Within DFT (PBE), NbVLi2O6 [R-3] is found to have a hole eff. mass (directional harmonic avg.) of 2.046 m₀, a modulus of rigidity (Hill average) of 99.71 GPa, a Young's modulus (Voigt–Reuss–Hill average) of 242.9 GPa, an elastic constant C11 of 278.0 GPa and an elastic constant C12 of 57.58 GPa.
Within DFT (PBEsol), HfSrO3 [P4/mbm] is found to have a lattice constant a of 5.713 Å, a c of 4.135 Å, a D_calc of 7.729 g/cm3 and a mean nearest-neighbor separation of 2.174 Å. Experimentally, HfSrO3 (orthorhombic perovskite, Pnma) has a density of 7.6 g/cm³.
ordered Si0.5Ge0.25Sn0.25 [R3m] was studied in DFT (PBEsol), where its formation energy equals 0.12 eV per atom.
Within optB86b-vdW, Pb6SSe2Te3 [C2] (remark: doubtful: it includes the strain energy of another functional's geometry) is found to have a formation energy of -0.48 eV per atom.
Within MACE-MPA-0 (machine-learned potential), SnHf4GeSi2O16 [P-4m2] (+1.6% uniaxial strain along [001], other dimensions held) is found to have an E_strained − E_unstrained of 3.722 meV atom⁻¹ and a stress along the uniaxial loading direction (positive for tension) of 6.037 GPa.
Within DFT (PBE), HfMoCl6 [P312] (at 3 GPa) is found to have a magnetic moment of 0.25 Bohr magnetons per atom.
A freestanding sheet of GaSb was studied in DFT (PBEsol) (remark: doubtful), where its E_vac − EF equals 5.06 eV.
Zn2Pb2S3Se [P3m1] was studied in DFT (PBEsol), where its formation energy equals -0.48 eV per atom.
Within DFT (PBEsol), cubic TiBaO3 [Pm-3m] (+4.5% uniaxial strain along [001]) is found to have an electron effective mass m* of 0.58 m₀. Experimentally, unstrained TiBaO3 (P4mm) has an electron mass of 6.5 m_e.
Within MACE-MPA-0 (machine-learned potential), GaLiS2 [P3m1] is found to have a modulus of rigidity (Hill average) of 21.63 GPa, a Young's modulus (Voigt–Reuss–Hill average) of 55.85 GPa, an elastic constant C11 of 76.81 GPa, an elastic constant C12 of 35.42 GPa, an elastic constant C13 of 23.85 GPa and an elastic constant C33 of 81.93 GPa.
Within DFT (r2SCAN), ordered K0.5Na1.5Ga3 [I4mm] (remark: doubtful: the gap is so narrow that the bands may be crossed or inverted) is found to have a theoretical smallest direct gap of 0.574 eV.
Li2FeS3 [Cm] was studied in DFT (PBEsol), where its density of states within about 0.4 eV of the Fermi energy equals 0.463 states/eV per atom and its largest local spin magnetic moment μ_spin equals 1.729 μB.